Computed values

rVV10 predicts that Zr3S4Te2 in P-3m1, trigonal ((0001)-plane biaxial strain: -0.5%) has a lowest zone-centre optic mode frequency (negative when imaginary) of 19.23 cm-1.
GW (G0W0@PBEsol) gives Mg2HgZn5Te8 in P3m1 a theoretical band gap E_g of 1.4 eV.
PET-OMat-S (machine-learned potential) predicts that NbMn in Pm-3m, cubic has an enthalpy of formation of -0.1 eV per atom.
HISS predicts that Zr3Ge2Sn in P3m1 has a theoretical band gap E_g of 0.0 eV.